DFT results

Compound	Symmetry	Functional	Remark	net spin moment [μB per atom]
SrV2O6	Pnma	HSE	-	0.00
As3 Ga5 Te3	Pmm2	r²SCAN	-	0.00
Rh2Pd13	P-3m1	GGA-PBEsol	-	0.00
Ag3 Ba1 Te3	P6_3/m	r²SCAN	-	0.00
Nb1 Rb3 Se2 Te2	Fmm2	r2SCAN+rVV10	-	0.00
Mg7NiSc16O32	P-43m	r2SCAN0	the magnetic order is undecided	0.04
Ag1 Pd3 Zr8	P4/mmm	r²SCAN	-	0.00
Au3 Rh3 Sc2	P4mm	r2SCAN+rVV10	-	0.00
Al6 Fe6 Y1	Immm	r²SCAN	the magnetic order is undecided	0.94
Ba1 La1 O1	P4/nmm	r²SCAN	the magnetic order is undecided	0.00
Ag1 Ge2 Sb3	Cc	r2SCAN+rVV10	-	0.00
Ag8 Ge3 Hg4 Nb1 S8 Te8	C2	r2SCAN+rVV10	-	0.00
Al1 Cd1 Pd2	Fm-3m	r²SCAN	-	0.00
Ba1 Mg17 Y1	R3m	LDA	-	0.00
N6 Sc2 Ti2 Zr1	Cmcm	r²SCAN	-	0.00
B2 Co1 Fe1	P2_1/m	r²SCAN	-	0.00
Au5 Na2 Sn3	P-4m2	r²SCAN	-	0.00
Br3 In1 Mg1	Pnma	HSE06+D3	-	0.00
pyrochlore Y2Ti2O7	Fd-3m	r²SCAN	-	0.00
Li4 Ni3 O16 Te2 Ti3	Cm	r2SCAN+U	-	0.00
hibonite (CaAl12O19)	-	r²SCAN	-	0.00
Mo4 Nb3 Ti2	P-3m1	r²SCAN	-	0.00
Ag1 Ta2 Te4	Pm	r2SCAN+rVV10	-	0.00
K2 O5 Ti2	C2/m	r2SCAN+rVV10	-	0.00